Task: estimate the r2SCAN+rVV10 result for H2 over Ir(111) partly covered by a (2×2) O adlayer of one-quarter monolayer in fcc threefold hollows (coverage 0.98 per nm², reacted: split into 2 × H (on Ir), 1 H-H bond opened).
Answer: net Bader charge on the adsorbate's original atoms -0.13 e and Φ(with adsorbate) − Φ(without adsorbate) -0.01 eV

Task: estimate the hybrid DFT (HSE06) result for the B-Zn pair (B_Si–Zn_Si) in diamond cubic silicon in No. 227 (lowest-energy structure taken separately for each charge) (remark: the spin is unsure).
Answer: relaxation volume of the defect with charge 0 -7.2 Å³, minimum dE_f/dε over defect orientations for biaxial tensile strain in the (001) plane, charge state 0 19 meV/%, max. slope of formation energy vs. (001) biaxial tensile strain across orientational variants of the defect, charge 0 74 meV/%, lowest slope of formation energy vs. tensile strain among defect orientations, uniaxial stress along [110], charge 0 -22 meV/% and rate of change of the formation energy with uniaxial-stress tensile strain along [110], q = 0, highest value over orientations 40 meV/%

Task: estimate the DFT (LDA) result for α-PbO2-like TiO2 with 2 Ti → Al and 1 O vacancy per 16-formula-unit cell (one SQS supercell, lattice and ions fully relaxed) (remark: the same calculation in r2SCAN+rVV10 missed its lab check; these methods wrongly put other TiO2 phases below rutile; the α-PbO2-type cell's phonons weren't tested).
Answer: relative energy (rutile = 0) 16.0 meV per formula unit

Task: estimate the r2SCAN with HSE06 band edges result for an interstitial Ru atom (Ru_i) in baddeleyite (zirconia) (remark: a lower state may be missing; less sure for a partly filled d or f shell; an unsure finite-size correction; the host's gap may be too narrow).
Answer: (4+/3+) thermodynamic transition level above the valence band edge 1.28 eV, (4+/3+) thermodynamic transition level below the conduction band edge 3.93 eV, (3+/2+) thermodynamic transition level above the valence band edge 1.97 eV and (3+/2+) thermodynamic transition level below the conduction band edge 3.24 eV

Task: estimate the DD-PBE0 result for interstitial H in a non-crystalline In-Ga-Zn mixed oxide (In:Ga:Zn = 3:1:1 by moles of metal) (remark: a learned potential made the glass; not checked against measurements; in r2SCAN it would probably ionise first at some sites).
Answer: σ(E_a,min) over sites for a single metal-to-metal H hop, q = -1 0.30 eV

Q: What does HSE06 on r2SCAN geometries give for an In atom (bonded to 5 O; 2.72 Å from the defect) at an O vacancy (charge 0; the missing O was bonded to 3 In and 1 Zn; nearest metals In at 1.4 Å, In at 2.0 Å, In at 2.7 Å, Zn at 2.7 Å and Ga at 3.1 Å) in amorphous phase of InGaZnO4 (3 K/ps quench) (remark: such values missed their lab check, which had only other elements; a learned potential made the glass; it may ionize in a larger cell)?
A: The QCC C_Q for In-115 is 200 MHz.

Task: estimate the r2SCAN+rVV10 result for (1,3-cyclohexadiene)(p-cymene)ruthenium adsorbed on β-Si3N4(0001) with surface group densities of 6.0 nm⁻² (OH) and 6.0 nm⁻² (NH) (surface cell area 1.50 nm²) (remark: not checked against measurements; the slab has a lower form).
Answer: energy change on adsorption of the intact molecule (negative if bound) -0.88 eV

Task: estimate the rev-vdW-DF2 result for EtCp adsorbed on Ru(10-15) (remark: this method missed its lab check).
Answer: formation energy w.r.t. CH4(g) + H2(g) 4.31 eV

Q: What does ωB97M-V//ωB97X-D3(BJ) give for the gas-phase dissociation SiPhCl3⁻ → SiPhCl2⁻ + Cl (remark: not checked against measurements)?
A: The 0 K dissociation energy is 2.71 eV.

Task: estimate the transition-state theory on rev-vdW-DF2//r2SCAN+rVV10 result for the reaction [CH3S]* + Ru(tmm)(CO)3 → [CH3S]Ru(tmm)(CO)2* + CO (Ru(tmm)(CO)3 = tricarbonyl(trimethylenemethane)ruthenium) at a full inhibitor layer of methanethiol (bound by MeSH → CH3S* + ½ H2; 6.1 per nm²) on bare Cu(111) (1.48 nm² cell, gas at 10 Pa) (remark: not checked against measurements; an unconfirmed saddle; with estimated vibrations).
Answer: common logarithm of the net per-site reaction rate in s⁻¹ at 150 °C, competition from other reactions ignored -19.4, common logarithm of the net per-site reaction rate in s⁻¹ at 250 °C, competition from other reactions ignored -15.8 and common logarithm of the net per-site reaction rate in s⁻¹ at 350 °C, competition from other reactions ignored -13.4

Q: What does detailed balance with unit sticking on rev-vdW-DF2 give for SiCl4 on W(110) (remark: this method missed its lab check on binding energies)?
A: The log10 of the desorption rate constant in s⁻¹ at 200 °C is 10.1, the log10 of the desorption rate constant in s⁻¹ at 300 °C is 11.0 and the log10 of the desorption rate constant in s⁻¹ at 400 °C is 11.6.

Task: estimate the r2SCAN ΔSCF on r2SCAN+rVV10 geometries result for a surface Mo atom (bonded to 10 Mo, and to C of the adsorbate; level with the adsorbate-free surface's top heavy atom) beside the adsorbed product of the step C5H5* → C5H4* + H* (earlier: Cp is adsorbed alone) on adsorbate-free Mo (110) facet (coverage = 0.89/nm2) (remark: its lab check passed, but had no case like this; the product may have lower forms).
Answer: molybdenum 3d5/2 electron binding energy below the Fermi level after calibration against a single experimental peak 227.66 eV, Mo 3d5/2 binding energy shift relative to the substrate peak -0.24 eV, initial-state contribution to the Mo 3d5/2 core-level shift relative to the substrate peak -0.10 eV and ΔBE_final(Mo 3d5/2) vs. substrate peak -0.14 eV

Q: What does scalar-relativistic r2SCAN give for a neutral Ar atom interacting with a neutral Zn atom in vacuum (lowest-lying state found, classical elastic scattering, repulsive part of the interaction, Zn initially at rest, vs. Ar lab kinetic energy) (remark: not checked against measurements)?
A: The elastic stopping cross section at 161 eV is 255 eV Å², the elastic stopping cross section at 483 eV is 440 eV Å², the elastic stopping cross section at 1611 eV is 765 eV Å² and the elastic stopping cross section at 4833 eV is 1110 eV Å².

Q: What does r2SCAN+rVV10 give for the Mo/o-Hf0.5Zr0.5O2/Mo stack in short circuit ((001)-oriented Pca2_1 film, (110)-oriented metal) (10 cation planes thick, ordered alloy, bcc Mo strained to fit the film, abrupt single-domain model, polarization counted from cubic fluorite, planes counted from the interface that the polarization points away from) (remark: not checked against measurements)?
A: The mean net Bader charge on the cations of cation layer 7 is 2.67 e, the mean net Bader charge on the cations of cation layer 8 is 2.67 e, the mean net Bader charge on the cations of cation layer 9 is 2.66 e and the mean net Bader charge on the cations of cation layer 10 is 2.26 e.

Task: estimate the PBE0-D3(BJ)//ωB97X-D3(BJ) result for the gas-phase dissociative ionization e⁻ + Pd(allyl)(OH) → Pd(allyl)⁺ + OH + 2 e⁻ (remark: not checked against measurements).
Answer: thermochemical threshold at 0 K 9.65 eV

Task: estimate the LAK on r2SCAN geometries result for a Zn atom (neighbours O at 1.91, 1.95 and 2.02 Å; H at 1.72 Å; nearest metal Zn at 2.98 Å; 1.72 Å from the defect) at an O vacancy holding two H (charge +2; as one H on metal and a hydroxyl; the missing O was bonded to 1 In, 1 Ga and 2 Zn; nearest metals In at 1.8 Å, Zn at 2.0 Å, Zn at 2.2 Å, Ga at 2.4 Å and Zn at 3.6 Å) in non-crystalline In–Ga–Zn oxide with [In]:[Ga]:[Zn] = 2:1:1 (remark: such values missed their lab check; a learned potential made the glass).
Answer: ⁶⁷Zn quadrupole coupling constant (C_Q) -26.8 MHz and EFG asymmetry parameter η 0.74

Task: estimate the HSE06 (partly with r2SCAN force constants) + T-matrix and Boltzmann transport result for As replacing In (As_In) in cubic indium phosphide in No. 216 (+2 charge state, 1 × 10²⁰ defects per cm³, excluding phonon scattering by free carriers) (remark: the same calculation in r2SCAN missed its lab check on dopants that give free carriers; the defect's scattering is probably a little low).
Answer: ⟨τ_ph-def⁻¹⟩ at 0.5 THz (IFC perturbation only) 0.0077 ns⁻¹, ⟨τ_ph-def⁻¹⟩ at 1 THz (IFC perturbation only) 0.17 ns⁻¹, ⟨τ_ph-def⁻¹⟩ at 1.5 THz (IFC perturbation only) 3.9 ns⁻¹, ⟨τ_ph-def⁻¹⟩ at 2 THz (IFC perturbation only) 46 ns⁻¹ and ⟨τ_ph-def⁻¹⟩ at 3 THz (IFC perturbation only) 64 ns⁻¹

Task: estimate the PBEsol + Boltzmann transport with a constant relaxation time result for Rh1 Sr2 in No. 225 (r2SCAN-optimized geometry) (remark: the same calculation in r2SCAN missed its lab check on Hall coefficients for a constant mean free path; the lattice has imaginary phonons at 295 K in one or more functionals).
Answer: low-field ordinary Hall constant at 295 K (positive if hole-like) -2.74 ×10⁻¹⁰ m³/C

Task: estimate the r2SCAN molecular dynamics result for the O knock-on in alumina (Al2O3) (corundum structure, PKA coordinated by 4 Al, 190-atom supercell, T = 0 K, recoil direction about 3° from [10-10] and 39° from the direction to a bonded neighbor, impact parameter 0.2 Å with the O atom 2.9 Å ahead, single trajectory at a PKA energy of 56.3 eV).
Answer: kinetic energy of the primary knock-on atom at 28.26 fs 2.18 eV, kinetic energy of the primary knock-on atom at 42.84 fs 0.09 eV, kinetic energy of the primary knock-on atom at 61.87 fs 0.55 eV, kinetic energy of the primary knock-on atom at 93.29 fs 0.18 eV, kinetic energy of the primary knock-on atom at 139.65 fs 0.74 eV and kinetic energy of the primary knock-on atom at 209.91 fs 0.19 eV

Q: What does rev-vdW-DF2 give for decomposition of adsorbed COOH to adsorbed CO and adsorbed OH on the Ni(111) surface (remark: not checked against measurements)?
A: The ΔE_rxn (species adsorbed separately) is -1.06 eV.

Q: What does DFT (r2SCAN) give for interstitial C in RuAl in Pm-3m (most stable site, C next to 2 Al and 4 Ru)?
A: The shortest carbon-aluminum distance is 1.92 Å, the shortest carbon-ruthenium distance is 2.03 Å and the d(C–nearest ideal Al site) is 1.49 Å.

Q: What does harmonic transition-state theory on RPBE//rev-vdW-DF2 give for the reaction Rh(acac)(cod)* → Rh(cyclo[CH2CH2CHCHCH2CHCHCH])(acac)* + H* on Rh(111) precovered with 0.6 acac per nm² (1.57 nm² cell, acac: acetylacetonate, cod: 1,5-cyclooctadiene) (remark: may be too fast, as any rise to the separated fragments isn't counted)?
A: The log10 of the probability of reaction per impinging gas molecule at 300 °C, provided the layer does not block it is -20.2.

Q: What does r2SCAN + dilute-defect thermodynamics give for Al on the Ta site (Al_Ta) in tantalum trialuminide (Al3Ta) in No. 139 (Al3Ti-type structure) (remark: not checked against measurements)?
A: The Arrhenius formation energy at 300 °C at exact stoichiometry is 2.51 eV, the E_f^eff (300 °C, 0.2 at.% excess Al) is 0.63 eV and the E_f^eff (300 °C, 0.2 at.% excess Ta) is 3.92 eV.

Task: estimate the r2SCAN-D4/SMD//B3LYP-D4 with no outer waters result for the aqueous conversion of [Ba(NH3)(H2O)8]²⁺ (capped square antiprismatic, singlet) to [Ba(NH3)(H2O)6]²⁺ (capped trigonal prismatic, singlet) (balancing H2O in the liquid state) (remark: not checked against measurements).
Answer: ΔG° at 25 °C -8.8 kJ/mol